1. Nb4CN (C2/m): PBEsol longitudinal speed of sound in a polycrystal 7.103 km/s, transverse speed of sound in a polycrystal 3.899 km/s, elastic Debye temperature 541.8 K
2. orthorhombic Ca2 Mg1 Pd2 (Immm, #71), +2.4% (001) biaxial strain: r2SCAN lowest optical phonon at the zone centre (negative if imaginary) 96.44 cm⁻¹
3. cubic La6 N1 O1 Sn2 (Fm-3m, #225): SevenNet-l3i5 (machine-learned potential) transverse speed of sound in a polycrystal 1.586 km/s, elastic Debye temperature 178.4 K
4. hexagonal Ca1 O1 (P63/mmc, #194): LDA shear modulus (Hill average) 36.66 GPa, Young's modulus (Hill average) 98.34 GPa, energy relative to the rocksalt structure 111.5 meV/atom, Poisson's ratio (Hill average) 0.341; vs expt.: Ca1 O1 (Fm-3m): Young's modulus 200 GPa (ceramic), Poisson's ratio 0.21 (300 K, isotropic average from elastic moduli); Ca1 O1 (lime, Fm-3m): shear modulus 76.1 GPa (polycrystal, 298 K, 98% dense, ultrasonic interferometry)
5. orthorhombic Co2 O3 Sr1 (Cmmm, #65): HSE06 (remark: doubtful: the cell isn't fully relaxed) formation energy -1.75 eV/atom
6. triclinic Ag1 Hg1 I5 Zn1 (P1, #1): r2SCAN hole mass (harmonic mean over directions) 0.824 m_e, highest zone-centre vibration of the computed cell 197.4 cm⁻¹, energy of mixing from AgHg2I5 and AgZn2I5 in the P1 structure 0.669 meV/atom
7. orthorhombic Mo1 Si1 W1 (Pmmn, #59): optB88-vdW formation energy -0.14 eV/atom
8. hexagonal K1 O2 Tl1 (P63/mmc, #194): r2SCAN volume 15.7 Å³/atom